{"formula": "α-Al2O3", "case": "point defect W_i", "xc": "r²SCAN", "distance between W and its nearest neighbor O in the +6 charge state [Å]": 1.79, "distance between W and its nearest neighbor O in the +2 charge state [Å]": 2.08, "distance between W and its nearest neighbor O in the +1 charge state [Å]": 2.13, "distance between W and its nearest neighbor O in the 0 charge state [Å]": 2.19, "distance between W and its nearest neighbor O in the -2 charge state [Å]": 2.18}